Calculated properties

[r²SCAN] InGaZnO4 (amorphous), O atom (bonded to 1 In and 2 Ga; 3.00 Å from the defect) at an O vacancy holding one H (charge +1; as H on metal; the missing O was bonded to 2 Ga and 1 Zn; nearest metals Ga at 1.9 Å, Zn at 2.4 Å, Ga at 2.9 Å, Ga at 3.0 Å and In at 3.5 Å) (remark: not checked against measurements; a learned potential made the glass; without the cell's charged background, about 0.2 eV higher per unit of positive charge; with the core hole its sign may differ): initial-state O 1s core-level binding energy shift relative to the O average in the defect-free film = -0.09 eV, initial-state O 1s core-level binding energy shift relative to the same atom in the defect-free structure = 0.02 eV